DFT results

HSE12 run on Ni4PtRh5 [P3m1], -3.6% uniaxial strain along [0001], other dimensions held finished: calculated E_g = 0.00 eV
HISS run on C2Cl4N3As [Cmcm], on the lattice of C2Cl4N3P finished: calculated E_g = 4.79 eV
PBEsol run on HgAgRbS2 [I-4m2] (remark: doubtful: the gap is so narrow that the bands may be inverted) finished: hole effective mass m_h* harmonically averaged over directions = 1.849 m₀
BEEF-vdW run on Zr4Ir4FeCoNi2Al4 [I-42m] finished: net magnetization = 0.10 Bohr magnetons per atom
r²SCAN run on Re2Ca3O7 [I4/mmm] finished: formation energy per atom = -2.31 eV per atom
HSE06 run on AgNaI6 [P-1] finished: maximum distance from I to its first-shell neighbors = 2.719 Å
PET-OMat-S (machine-learned potential) run on GaMn2AgSe4 [I-42m] (remark: not the ground state) finished: average volume per atom = 25.6 Å³ per atom
HSE06 run on Zr2MnIr2CuAl2 [P-4m2] finished: minimum optical phonon frequency ω_min at the Γ point (imaginary modes negative) = 96.07 1/cm